Simulation summary

According to AM05, triclinic TeSe (P1) has an elastic Debye temperature θD of 184.4 K.

At the optB88-vdW level, orthorhombic Zn₂PbO₃ (Immm) (on the lattice of BaZn2O3) shows an elastic Debye temperature θD of 305.3 K.

According to DFT-r2SCAN, Zr2Pd2InBi (I-42d) has an elastic Debye temperature θD of 286.9 K.

At the DFT-r2SCAN level, orthorhombic Zr₃MgO (Cmcm) shows an elastic Debye temperature θD of 434.7 K.

According to DFT-r2SCAN, rhombohedral RbSbTe₂ (R3m) has an elastic Debye temperature θD of 172.0 K.

At the DFT-r2SCAN level, monoclinic Mn₂V₆Ti (C2/m) shows an elastic Debye temperature θD of 442.2 K.

According to DFT-PBEsol, PuSn3 (Pm-3m) (remark: not the ground state) has an elastic Debye temperature θD of 222.0 K.

At the DFT-PBEsol level, monoclinic W₆TaTi₂ (C2/m) shows an elastic Debye temperature θD of 315.6 K.